DFT results

thallium gadolinium selenide TlGdSe2 (#166) by r²SCAN+rVV10 → share of Tl s in the valence edge 20 %
nickel zinc silicide Ni4Zn3Si (#229) by r²SCAN → formation energy -0.3 eV/atom